Simulation summary

Formula, Symmetry, Functional, Js [T], Spin polarisation at the Fermi level [%]
MgRu₃Y₂, P6₃/mmc, r2SCAN, 0.21, 11